Within HSE06, B on Si's site next to F on C's site in 4H-SiC (space group P63mc) (4H polytype, charge +1, spin 1/2, on the hexagonal site of Si and the quasi-cubic site of C, about C1 symmetry, nucleus: Si with 4 C at 1.88 to 1.89 Å, 2.9 Å from the atom with the most spin) (remark: this charge is never the stable one; rough, as it's sensitive to the k-mesh; the isotropic part lacks core polarization) is found to have a smallest-magnitude principal value of the ²⁹Si hyperfine tensor of -47.2 MHz, a ²⁹Si A-tensor principal component of second-largest magnitude of -48.7 MHz and a largest-magnitude principal component of A(²⁹Si) of -54.3 MHz.
Within HSE06, Au on Si's site next to interstitial Mn in diamond cubic Si (space group Fd-3m) (charge +1, spin 3/2, about C3v symmetry, nucleus: Si with 4 Si at 2.34 to 2.42 Å and 1 Mn at 2.51 Å, 2.51 Å from the atom with the most spin, mean of 3 alike) (remark: may be spin-contaminated; sensitive to the k-mesh; the isotropic part lacks core polarization) is found to have a smallest-magnitude principal value of the ²⁹Si hyperfine tensor of 0.50 MHz, a ²⁹Si A-tensor principal component of second-largest magnitude of 0.64 MHz and a largest-magnitude principal component of A(²⁹Si) of 5.94 MHz.
Hg_Si in α-quartz SiO2 (charge -1, spin 1/2, about C2 symmetry, nucleus: Si with 4 O at 1.58 to 1.64 Å, 3.38 Å from the atom with the most spin, mean of 2 alike) was studied in HSE06 (remark: the isotropic part lacks core polarization), where its smallest-magnitude principal value of the ²⁹Si hyperfine tensor equals 4.69 MHz, its ²⁹Si A-tensor principal component of second-largest magnitude equals 8.48 MHz and its largest-magnitude principal component of A(²⁹Si) equals 8.71 MHz.